formula, symmetry, functional, remark, mixing energy relative to TiC and TiN in the Fm-3m structure [meV/atom]
Ti4C3N, Pm-3m, DFT (r2SCAN), doubtful: it includes the strain energy of another functional's geometry, -36.05
Ti2CN, P4/mmm, GFN1-xTB (tight binding), -, -57.29